Experimentally, NaBO2 (R-3c) has a formation enthalpy of -977 kJ/mol (298 K).
Task: estimate the r2SCAN result for NaBO₂ [R-3c].
Answer: energy of formation -2.4 eV/atom

Q: What does r2SCAN give for RaBa₂₃Bi₁₅O₆₁(NO₃) [R3m]?
A: The energy of formation is -1.9 eV/atom.